{"compound": "Ba2LaAu", "space_group": "P4mm", "system": "(110) surface, 13.8 Å film", "method": "HSEsol+SOC", "remark": "doubtful: it includes the strain energy of another functional's geometry", "surface energy [J/m^2]": 0.46}
{"compound": "Y3ScO6", "space_group": "Cmc2_1, No. 36", "method": "DFT-r2SCAN", "lattice constant a [Å]": 8.908, "unit cell dimension b [Å]": 10.94, "cell length c [Å]": 5.533}
{"compound": "Mg2AgAlS4", "space_group": "I-42m, No. 121", "method": "DFT-r2SCAN", "cell volume per atom [Å³ per atom]": 22.0}
{"compound": "Zr2In", "space_group": "P6_3/mmc, No. 194", "method": "DFT-r2SCAN", "electronic density of states near the Fermi level (within about 0.2 eV) [states/eV per atom]": 1.006}
{"compound": "Cs2PtP2", "space_group": "Cmcm", "system": "neutral P vacancy, 30-atom cell", "method": "r²SCAN+D3(BJ)", "remark": "doubtful: a missing or small moment may come from starting with too little spin, or none", "computed maximum gap around the Fermi energy [eV]": 0.372, "computed gap between the highest occupied and lowest unoccupied levels [eV]": 0.000}
{"compound": "La3CrAlS7", "space_group": "P63", "system": "neutral S vacancy (site 3 of 3), 24-atom cell", "method": "SCAN+rVV10", "net μ_spin per cell [μB]": 8.002, "maximum spin magnetic moment on a single atom [μB]": 3.657}
{"compound": "Ba2MgUO6", "space_group": "Fm-3m", "method": "DFT-HSE06", "computed maximum gap around the Fermi energy [eV]": 3.981, "computed gap between the highest occupied and lowest unoccupied levels [eV]": 3.981}
{"compound": "K3Ta2PbO9", "space_group": "P-3m1, No. 164", "system": "Y_K center (site 1 of 2), 1/6 substitution", "method": "DFT-HSE06", "substitutional energy [eV]": -9.12}
{"compound": "Ca2NF", "space_group": "Fd-3m", "system": "(001) surface, 9.9 Å film", "method": "DFT-HSE06", "E_vac − E_VBM [eV]": 3.41}
{"compound": "Mg2CoZn3", "space_group": "R-3m, No. 166", "method": "DFT-PBEsol", "electronic density of states near the Fermi level (within about 0.4 eV) [states/eV per atom]": 0.461}
{"compound": "La2AuIn8", "space_group": "P4/mmm", "system": "Sr substituting for La, 1 in 8", "method": "MACE-MPA-0 (machine-learned potential)", "substitutional energy [eV]": 0.72}
{"compound": "Sn4SiCGe4", "space_group": "P1, No. 1", "method": "PET-MAD-S 1.6 (machine-learned potential)", "bulk modulus B_0 [GPa]": 68}
{"compound": "PtS", "space_group": "P42/mmc", "system": "B substituting for Pt, 1 in 16", "method": "DFT-r2SCAN", "net μ_spin per cell [μB]": 1, "maximum spin magnetic moment on a single atom [μB]": 0.381}
{"compound": "Y2NiZn7", "space_group": "P-4m2, No. 115", "system": "neutral Ni_Zn center (site 1 of 5), 30 atoms per supercell", "method": "r²SCAN+rVV10", "electronic density of states near the Fermi level (within about 0.4 eV) [states/eV per atom]": 0.556}
{"compound": "Ti2Mo5", "space_group": "R-3m", "method": "DFT-r2SCAN", "electronic density of states near the Fermi level (within about 0.4 eV) [states/eV per atom]": 0.772}
{"compound": "Y6As5S", "space_group": "C2/m, No. 12", "system": "neutral S_i center, 36-atom simulation cell, with respect to the elemental phases", "method": "rMS-RPBEl", "remark": "doubtful: it includes the strain energy of another functional's geometry", "E_form [eV]": 1.99}
{"compound": "V2Sn", "space_group": "I4/mmm, No. 139", "system": "(101) face, 9.1 Å thick", "method": "DFT-PBEsol", "WF [eV]": 3.44}
{"compound": "Ga4AlP3Sb2", "space_group": "Cm", "system": "neutral P-on-Ga antisite (site 2 of 4), 30-atom cell, from the pure elements", "method": "PET-OMAD-S (machine-learned potential)", "E_form [eV]": 1.70}
{"compound": "NiB", "space_group": "I4_1/amd, No. 141", "system": "(110) face, 6.2 Å thick", "method": "DFT-r2SCAN", "average nearest-neighbor distance [Å]": 1.907, "film thickness measured between the outermost atomic centers [Å]": 5.029, "minimum interatomic distance [Å]": 1.742}
{"compound": "Pb3SSe2", "space_group": "P21/m", "system": "(010) surface, 4.3 Å film", "method": "WC", "E_vac − E_VBM [eV]": 4.71}
{"compound": "InGa2Al3P6", "space_group": "C2, No. 5", "system": "(100) face, 17.6 Å thick", "method": "r²SCAN+D4", "electron affinity χ [eV]": 4.31}
{"compound": "SrNi4SbAs2", "space_group": "P4/mmm, No. 123", "system": "neutral H_i center, 32-atom simulation cell, with respect to the elemental phases", "method": "DFT-HSE06", "remark": "doubtful: it includes the strain energy of another functional's geometry", "E_form [eV]": -0.02}
{"compound": "ordered In0.625Ga0.375Te0.5Se0.5", "space_group": "Cm, No. 8", "system": "nanosheet, number of layers: 2", "method": "HSE12s", "remark": "doubtful", "E_vac − E_VBM [eV]": 5.46}
{"compound": "PbAlO3", "space_group": "Pm-3m", "method": "DFT-HSE06", "electronic density of states near the Fermi level (within about 0.4 eV) [states/eV per atom]": 0.262, "shear modulus (VRH average) [GPa]": 88.18, "polycrystalline Young's modulus (Hill) [GPa]": 229.2, "C11 [GPa]": 303.6, "C12 [GPa]": 133.9, "C44 [GPa]": 90.51}
{"compound": "PtPdTe3S", "system": "Au substituting for Pt in a sheet, 1 in 4", "method": "DFT-r2SCAN", "remark": "doubtful: it includes the strain energy of another functional's geometry", "substitutional energy [eV]": 1.41}
{"compound": "MoRhPt", "space_group": "I4mm, No. 107", "system": "(110) face, 5.8 Å thick", "method": "DFT-HSE06", "WF [eV]": 4.92}
{"compound": "chalcopyrite AgAlS2", "space_group": "I-42d, No. 122", "system": "Li_Al center, 1/10 substitution", "method": "WC", "remark": "doubtful: it includes the strain energy of another functional's geometry", "substitutional energy [eV]": 2.33}
{"compound": "Pd2In", "space_group": "Pnma", "system": "(001) surface, 12.4 Å film", "method": "HSE12s", "remark": "doubtful: it includes the strain energy of another functional's geometry", "surface energy [J/m^2]": 1.25}
{"compound": "InAlO3", "system": "(100)-oriented film, around 10 Å in thickness, indices relative to the ordered structure's axes", "method": "MS-PBEl", "E_vac − E_VBM [eV]": 6.73}
{"compound": "PtNi3", "space_group": "I4/mmm, No. 139", "system": "neutral Vac_Pt center, 32 atoms per supercell", "method": "DFT-r2SCAN", "mean outward relaxation of the nearest neighbours around the defect [Å]": -0.061, "greatest distance moved by any host atom [Å]": 0.086}
{"compound": "CoPd3Ni3", "space_group": "R3m, No. 160", "system": "(11-20) face, 5.2 Å thick", "method": "DFT-PBEsol", "electronic density of states near the Fermi level (within about 0.2 eV) [states/eV per atom]": 1.519, "degree of spin polarisation around E_F [%]": -74.96, "maximum spin magnetic moment on a single atom [μB]": 1.975}
{"compound": "WPt14Pd", "space_group": "P4/mmm, No. 123", "system": "neutral W_Pt center (site 2 of 5), 32-atom simulation cell, with respect to the elemental phases", "method": "DFT-HSE06", "remark": "doubtful: it includes the strain energy of another functional's geometry", "E_form [eV]": -0.31}